Ba4Ta2O9 (P63/m), Re substituting for Ta, 1 in 4 by DD-PBE0 (remark: doubtful: the run may have ended in a false, metastable or unconverged electronic or spin state) => theoretical largest energy gap near the Fermi level 2.372 eV, theoretical occupied-unoccupied gap 0.000 eV
MgAgBi, (110)-oriented slab, about 12 Å thick, with Au for the outermost Ag by HSE06 => DOS within ~0.2 eV of E_F 0.188 states/eV per atom
Sr2Ti2AsSbOF2 (I4mm) by HSE06 => DOS within ~0.2 eV of E_F 0.265 states/eV per atom
GeSi5 (P63mc), neutral Ge vacancy, 48-atom cell by PBEsol (remark: doubtful: the cells may differ in a second way, such as a distortion that only some of them made, so their differences needn't come from the stated change) => average outward breathing displacement of the defect's nearest neighbours -0.339 Å, maximum host-atom displacement Δr_max 0.401 Å
Tl3CdSb (P21/m) by HSE06 => DOS within ~0.4 eV of E_F 0.390 states/eV per atom, highest Γ-point phonon frequency of the simulation cell 85.92 cm^-1
TiNiAl5 (R3m), zirconium dopant on a titanium site, 1 in 4 by AM05 (remark: doubtful: it includes the strain energy of another functional's geometry) => substitution energy E_sub 0.27 eV
TiMo2S5Se (Cm), sheet, 2 layers by EV93 (remark: doubtful) => conduction band minimum below the vacuum level 5.41 eV
RuSe2 (C2/m), freestanding sheet, 3 layers by HSE06+D3 => cleavage energy E_cl 0.35 J/m^2